Computed values

Li2CuInAs2 in R3m, at 10 GPa; vdW-DF-cx; density of states within about 0.2 eV of the Fermi energy: 0.027 states/eV per atom